DFT results

optB88-vdW//rev-vdW-DF2 predicts that the reaction CH3CHCH2* → CH2CHCH2* + H* on Mo(321) (remark: the same calculation in rev-vdW-DF2 missed its lab check) has a forward activation barrier from the adsorbed reactant of 0.37 eV and an ETS relative to the gas-phase reactant of -1.30 eV. r2SCAN+rVV10//rev-vdW-DF2 gives cyclo[C(CC)CHCHCHCHCH]* → cyclo[C(CC)CCHCHCHCH]* + H* on Ru(10-15) (remark: the same calculation in rev-vdW-DF2 missed its lab check) a forward activation barrier from the adsorbed reactant of 0.71 eV.